Calculated properties

Crystal	Space group	Case	Functional	Remark	Result
m-ZrO2(-111) fluorinated to 18.0 F atoms/nm²	-	recoil ejection of ZrF from the surface, kick along the outward normal to the group ZrF as a whole, which has 3 Zr-O and 4 Zr-F bonds to the surface and whose Zr lies 1.80 Å below the highest atom, 1.33 nm² cell at 0 K, one trajectory after a recoil of 15.45 eV, the departing fragment being the kicked atoms with any ligands that hung on them, less any that have broken away	r2SCAN molecular dynamics	-	F_restore on the departing fragment, t = 98.34 fs 1.92 eV/Å; F_restore on the departing fragment, t = 119.46 fs -0.20 eV/Å; F_restore on the departing fragment, t = 143.12 fs 1.55 eV/Å; F_restore on the departing fragment, t = 166.72 fs 0.46 eV/Å; F_restore on the departing fragment, t = 194.8 fs 0.08 eV/Å
In-Ga-Zn oxide (amorphous, 2:1:1 metal atomic ratio)	-	Ga atom (bonded to 4 O; 3.38 Å from the defect) at interstitial H (charge -1; as a hydroxyl; nearest metals Zn at 2.6 Å, Ga at 2.7 Å, In at 2.7 Å, In at 2.7 Å and Zn at 3.1 Å)	r2SCAN	not checked against measurements; a learned potential made the glass; it may ionize in a larger cell; metals trap two of the electrons, and in HSE06 such forms are almost never as stable as charge +1; without the cell's charged background, about 0.2 eV higher per unit of positive charge; with the core hole its sign may differ	Ga 1s XPS binding energy shift (initial-state approximation) referenced to the mean of all Ga sites in the defect-free film -0.33 eV; initial-state Ga 1s core-level shift (CLS) from the same atom's binding energy in the pristine structure 0.13 eV
o-HfO2	Pca21	Ti_{Hf}-H_{i}, charge -3, spin 1, about C1 symmetry, nucleus: Hf with 7 O at 2.04 to 2.28 Å, 3.51 Å from the atom with the most spin	PBEsol on HSE06 geometries	hardly checked against measurements for such a metal; the electron may be partly the host's own; the isotropic part lacks core polarization	Hf-177 isotropic HFCC 2.12 MHz; dipolar ¹⁷⁷Hf hyperfine coupling constant T (A∥ = a_iso + 2T) 0.15 MHz
thermal ALD of NiSi on Ni/Si-terminated NiSi(010) (axes b < a < c) from Ni(EtCp)2, then Si2H6	-	doses: 10 Pa for 2 s then 100 Pa for 10 s, with 5 s purges	a mean-field microkinetic model on rev-vdW-DF2 (worse than guessing on published processes)	this model missed its lab check; growth from the precursor alone may be false; the model has no sink for the precursor's carbon, so any that stays limits growth; no growth of NiSi, with solid SiC favoured; that may be false, as this functional puts deposition too far uphill; the cycles swing, perhaps falsely, and their mean is taken	net growth per cycle of nickel at a deposition temperature of 400 °C 0.070 atoms/nm²; net growth per cycle of silicon at a deposition temperature of 400 °C 0.14 atoms/nm²
amorphous SiO2 with fluorine, reconstructed	-	one impact of a neutral 25 eV Kr atom, incident along the normal, on a line that passes 0.56 Å from F 1.4 Å below the top and 0.92 Å from Si 2.3 Å below the top, slab at 0 K, at the moment of the greatest force on the projectile	r2SCAN	not checked against measurements; one trajectory, not a mean; a learned potential made the glass	relative potential energy (reference: substrate at rest, projectile far from the surface) 5.81 eV
AlN	-	Ga_{Al}-Mg_{Al}, charge 0, spin 1/2, about Cs symmetry, nucleus: Ga with 4 N at 1.92 to 1.96 Å, part of the defect, 1.96 Å from the atom with the most spin	HSE06	-	nuclear quadrupole coupling constant (NQCC) of gallium-69 19.3 MHz; electric field gradient asymmetry parameter 0.48; ∫(ρ↑ − ρ↓) dV over the atom's Voronoi cell -0.006 electrons; spin-up minus spin-down s occupation in the atom's PAW sphere -0.005 electrons; local p-channel spin population (PAW-sphere projection) -0.008 electrons; d-orbital spin population in the atom's PAW sphere 0.009 electrons
pristine W(110)	-	band of the Hf-Cl stretch of Cl bonded to Hf (one mode per cell) at the reacting site after the step HfCl4 → HfCl3* + Cl*, 1.1 nm² cell	rev-vdW-DF2	the product may have lower forms	average length of the stretching bonds 2.342 Å
H interstitial near the Ge(111) interface with GeO2	-	2.2 Å into the amorphous GeO2 from interface 1, bonded to 1 O at charge +1, bonded to 1 O at charge -1	TASK	one site in one model; the H stays a proton, with its electrons on the stack's own atoms; the same calculation in HSE06 missed its lab check	U_eff (q = 0) -0.25 eV
added fluorine atom in amorphous Ta4N	-	mean over cells, without zero-point energy	RPBE on rescaled r2SCAN geometries	not checked against measurements; a most stable site has a host atom moved to another place, and a lower one may have been missed; a learned potential made the glass	energy of solution per solute atom at the most favorable site with respect to gas-phase F2 -2.65 eV
Si2H6* + Cl* → SiH3SiH2* + HCl* step on Si-terminated NiSi2(111) bearing a Cl precoverage of 8.7 atoms per nm²	-	1.15 nm² cell	r2SCAN+rVV10//rev-vdW-DF2	the same calculation in rev-vdW-DF2 missed its lab check on clean surfaces' barriers; the barrier may be too high, as the path starts above the reactants' lowest state; the surface itself rearranges; the layer rearranges into a higher form than its reference, and a lower one may exist; a lower path, on which other bonds change too, may exist	transition-state destabilization relative to the clean surface, both energies referenced to the gas (positive = less stable) 2.94 eV
Pd2Si	P-62m	Fe2P-type structure, in shear on (0001) along [-12-10], other stresses relaxed	r2SCAN	-	elastic strain energy per atom at a shear strain of 15.4% 87.4 meV per atom; elastic strain energy per atom at a shear strain of 17.5% 106.1 meV per atom; elastic strain energy per atom at a shear strain of 21% 133.9 meV per atom
HCl attack on a GeH2(OH)-SeGeH3 cluster representing GeSe with Ge–Se bond rupture in aqueous medium	-	3 further explicit waters, etchant at 1 mol/L, its parts already together, associative path	LC-ωPBE-D3(BJ)/SMD//B3LYP-D4	this method missed its lab check	Gibbs free energy barrier at 25 °C (largest rise from the reactants or any preceding minimum) 56.1 kJ/mol; log10 of the Eyring rate constant per bond (s⁻¹) at 25 °C and 1 M preassociated etchant 3.0